Calculated properties

When monoclinic KMoF4 (space group P21/c) (temperature: 300) is calculated with DFT-r2SCAN, the τ_4ph⁻¹/τ_tot⁻¹ for heat-carrying modes (r2SCAN-BTE, T = 300 K) is 14.4 % and the Λ50 at room temperature (phonon BTE, r2SCAN) is 11.9 nm. When orthorhombic GdMgRuB6 (space group Pbam) (temperature: 300) is calculated with DFT-r2SCAN, the τ_4ph⁻¹/τ_tot⁻¹ for heat-carrying modes (r2SCAN-BTE, T = 300 K) is 1.5 %, the Λ50 at room temperature (phonon BTE, r2SCAN) is 222.8 nm and the lattice thermal conductivity enhancement on isotopic purification at room temperature (r2SCAN) is 13.3 %. When Cu7MgGe8O24 (space group P2/m) (temperature: 300) is calculated with DFT-r2SCAN, the τ_4ph⁻¹/τ_tot⁻¹ for heat-carrying modes (r2SCAN-BTE, T = 300 K) is 25.2 % and the Λ50 at room temperature (phonon BTE, r2SCAN) is 3.3 nm. When hexagonal PtGa2V2Te7 (space group P63/mmc) is calculated with r2SCAN+D4, the τ_4ph⁻¹/τ_tot⁻¹ for heat-carrying modes (r2SCAN-BTE, T = 300 K) is 8.0 % and the Λ50 at room temperature (phonon BTE, r2SCAN) is 57.8 nm. When orthorhombic KTlAl2O4 (space group Pbca) (temperature: 300) is calculated with DFT-r2SCAN, the τ_4ph⁻¹/τ_tot⁻¹ for heat-carrying modes (r2SCAN-BTE, T = 300 K) is 19.5 % and the Λ50 at room temperature (phonon BTE, r2SCAN) is 1.1 nm. When tetragonal BaLa2Mn4As4O2 (space group I4/mmm) (temperature: 300) is calculated with DFT-r2SCAN, the τ_4ph⁻¹/τ_tot⁻¹ for heat-carrying modes (r2SCAN-BTE, T = 300 K) is 11.3 % and the Λ50 at room temperature (phonon BTE, r2SCAN) is 21.7 nm. We ran r2SCAN+rVV10 on monoclinic Tb2CoGeO6 (space group P21/c) (temperature: 300) and found that its τ_4ph⁻¹/τ_tot⁻¹ for heat-carrying modes (r2SCAN-BTE, T = 300 K) is 5.0 % and its Λ50 at room temperature (phonon BTE, r2SCAN) is 60.0 nm. When trigonal Sb4Te2Se (space group P-3m1) (temperature: 300) is calculated with r2SCAN+rVV10, the τ_4ph⁻¹/τ_tot⁻¹ for heat-carrying modes (r2SCAN-BTE, T = 300 K) is 17.2 % and the Λ50 at room temperature (phonon BTE, r2SCAN) is 32.8 nm.